Calculated properties

r²SCAN run on MnIrGe (P-62m, hexagonal) finished: density of states at the Fermi energy = 0.26 per eV per atom
r²SCAN+U run on BaLa2NiO5 (Immm) finished: n(Ni 3d) per atom summed over filled states = 8.2, centre of gravity of the occupied Ni 3d states with respect to the top of the valence band = -2.79 eV, n(O 2p) per atom summed over filled states = 5.0, centre of gravity of the occupied O 2p states with respect to the top of the valence band = -1.94 eV
r²SCAN run on CaRh2B2 (I4/mmm) finished: average interband ε₂ between 800 and 2500 nm = 33
r²SCAN+rVV10 run on Sr4InSnN2 (Amm2) finished: atomic volume = 25.3 Å³/atom
r²SCAN run on TaNb3V (C2/m) finished: main component Vzz of the EFG tensor at Ta = 2.21 ×10²¹ V/m², Ta quadrupolar asymmetry parameter ηQ = 0.68, absolute value of eQV_zz/h at the tantalum nucleus = 169 MHz, highest nuclear quadrupole resonance frequency of tantalum = 34.5 MHz, main component Vzz of the EFG tensor at V = -0.60 ×10²¹ V/m², V quadrupolar asymmetry parameter ηQ = 0.02
r²SCAN+rVV10 run on TlLaZnSe3 (Cmcm) finished: mh* along a = 0.51 m_0, hole mass along the b-axis = 0.65 m_0, hole mass parallel to the c-axis = 1.2 m_0
r²SCAN+rVV10 run on BaCoGa (P4/nmm, tetragonal) finished: ratio of absorption cross-section to particle volume for a small sphere suspended in water at wavelengths of 400 to 700 nm = 25 μm²/μm³, ratio of absorption cross-section to particle volume for a small sphere suspended in water at wavelengths of 700 to 1350 nm = 7.3 μm²/μm³
r²SCAN run on Sr5Ru2N7 (P-1, triclinic) finished: E(VB) − E(VB−1) in the spin channel of the valence-band maximum = 0.00 eV
r²SCAN run on La2RhZn6 (P-3m1, trigonal) finished: density of states at the Fermi energy = 0.61 per eV per atom
r²SCAN+rVV10 run on C16H12N2O2 (P21/c) finished: density-of-states mass of conduction electrons = 7.3 m_0, NC (300 K) = 5e+20 per cm³, CB1–CB2 separation = 0.00 eV, hole eff. mass = 3.8 m_0, hole density-of-states effective mass = 3.6 m_0, effective valence band density of states (300 K) = 1.7e+20 per cm³
r²SCAN run on Zr3Ir (I-42m, tetragonal) finished: colour parameter L* = 81, a* value = -1, b* = 6, chroma C* = 6
r²SCAN+rVV10 run on SbAsP2 (Cm, monoclinic), 121Sb Mössbauer effect finished: Sb Mössbauer shift δ (w.r.t. InSb) = -3.05 mm/s, quadrupole coupling eQV_zz at the Sb site = 8.45 mm/s, main component Vzz of the EFG tensor at Sb = -19.3 ×10²¹ V/m², Sb quadrupolar asymmetry parameter ηQ = 0.11
r²SCAN+rVV10 shifted to the HSE06 gap run on GaBr2F (Pnna, orthorhombic) finished: refractive index in the long-wavelength limit = 1.70, high-frequency relative permittivity = 2.88, real refractive index (589 nm) = 1.73, Δn (long-wavelength limit) = 0.132, Δn(589 nm) = 0.145, Vd = 33
HSE06 run on Ra3MnSn2O9 (P-3m1, trigonal) finished: calculated band gap = 1.80 eV
r²SCAN run on Sc5Zr5Ge6 (Amm2) finished: atomic volume = 19.7 Å³/atom
r²SCAN+rVV10 run on Cs4Pa3US12 (Im-3m) finished: total magnetic moment per atom = 0.00 μB/atom
r²SCAN run on GdPa2O6 (Immm) finished: ρ × λ (worst axis) = 100 ×10⁻¹⁶ Ω m², degree of transport spin polarisation = -100 %
r²SCAN+rVV10 run on Rb2PaS3 (C2/m, monoclinic) finished: centre of gravity of the occupied S 3p states with respect to the top of the valence band = -3.18 eV
r²SCAN+U+rVV10 run on BaFeCl4 (I4_122, tetragonal) finished: energy above the convex hull = 82 meV per atom, density = 2.89 g/cm³
r²SCAN run on CrAu6Al2 (Fmmm, orthorhombic) finished: plasma frequency = 4.83 eV, rms Fermi velocity ⟨v_F²⟩^(1/2) = 7.81 ×10⁵ m/s, ρ0λ product = 17.3 ×10⁻¹⁶ Ω m², smallest principal plasma frequency = 3.49 eV, max. plasma freq. = 6.11 eV, ρλ along the most favorable axis = 11.4 ×10⁻¹⁶ Ω m²
r²SCAN run on Sr2MgGa2 (C2/m) finished: modulus of elasticity in shear = 16.5 GPa, modulus of elasticity in tension = 42.4 GPa, Poisson's ratio ν = 0.28, density = 3.92 g/cm³, K = 30.8 GPa, universal anisotropy index A^U = 3.2
r²SCAN run on Nb5Cu (Cmmm, orthorhombic) finished: imaginary part of the dielectric constant due to interband transitions at 3 eV = 18, imaginary part of the dielectric constant due to interband transitions at 5 eV = 14
r²SCAN run on Sc2ZrIr (Cmcm, orthorhombic) finished: ε′(633 nm) = -0.48, optical dielectric constant (imaginary part, 633 nm) = 20
r²SCAN run on LaY2Pt9 (R-3m, rhombohedral) finished: ρ × λ (worst axis) = 22.0 ×10⁻¹⁶ Ω m²